Compound & Symmetry & Theory & Smallest cobalt–cobalt separation d$_{min}$ [angstrom] & Minimum cobalt–nickel bond distance d$_{min}$ [angstrom] & Smallest nickel–nickel separation d$_{min}$ [angstrom] \\
\hline
CoNi$_{2}$ intermetallic & C2/m & r2SCAN & 2.43 & 2.43 & 2.43 \\